Calculated properties

* CdClI (space group P2/m): HSE06+D3 theoretical E_g 3.37 eV
* SO2 (space group Aea2): GW (G0W0@r2SCAN) theoretical E_g 7.03 eV
* cubic SrVO3: DFT (LDA) theoretical E_g 0.00 eV
* LiGeBiSe3 (space group P3m1): hybrid DFT (HSE06) theoretical E_g 1.35 eV